Computed values

At the r²SCAN+rVV10 level, a (011̄8) slab of SbTe₄ [No. 166] shows a surface energy of 0.29 J/m^2.
At the G0W0@r²SCAN (with r²SCAN's spin-orbit coupling added) level, zinc-blende GaSb shows a calculated minimum direct band gap (G0W0+SOC) of 0.70 eV and a calculated G0W0+SOC direct–fundamental gap difference of 0.00 eV.
According to rev-vdW-DF2, NF₃ [No. 217] has a formation energy per atom of -0.52 eV/atom.
At the DFT-PBEsol level, Co₃Mn₃Ge₂Te₄ [No. 187] shows a shear elastic modulus of 27 GPa and an elastic modulus (E) of 70 GPa.
At the DFT-r2SCAN level, Fe9Al3S16 [P-4m2] shows a maximum magnetic moment on an individual atom of 3.59 μB, a Js of 0.00 T, an absolute value of the spin polarization at EF of 0.00 % and an energy of the lowest non-ferromagnetic order relative to the ferromagnetic state of -172 meV per magnetic atom.
According to DFT-HSE06, the yttrium oxide Y₂O₃ [No. 148] has a magnetization M of 0.00 μB per atom.
At the r²SCAN+rVV10 level, hexagonal antiperovskite Ba₃SbN shows a density of 5.59 g/cm^3, an E_hull (compound itself excluded from the hull) of -138 meV atom⁻¹ and a cohesive energy of the solid of 3.99 eV/atom.
At the G0W0@r²SCAN level, NaBa₂SrTi₂Ta₂O₁₂ [No. 166] shows a reduction in band dispersion at EF by G₀W₀ corrections to r²SCAN of 8 %, a width of the occupied bands in r²SCAN-based single-shot GW of 0.34 eV and a G0W0 quasiparticle weight at the Fermi level (r2SCAN starting point) of 0.56.
At the r²SCAN0 level, YAM (Y₄Al₂O₉) shows a formation energy per atom of -3.76 eV/atom.
At the DD-RSH-CAM with spin-orbit coupling level, the lanthanum magnesium niobium nitride LaMg₂NbN₄ [No. 62] shows a calculated bandgap of 3.60 eV.
According to a learned potential, on a structure that the potential relaxed and DFT didn't, Zn₂SbN [No. 194] has a volume of the MLFF-optimized structure without DFT optimization of 15.45 Å³ per atom, an energy of formation ΔEf from a machine-learned interatomic potential at the geometry optimized with that potential rather than DFT of 0.128 eV/atom and a machine-learned force field energy above the hull of competing phases (MLFF-optimised geometry, not optimised by DFT) of 190 meV atom⁻¹.
At the DFT-r2SCAN level, Ti4C3S [P63/mmc] shows a formation energy per atom of -1.19 eV/atom.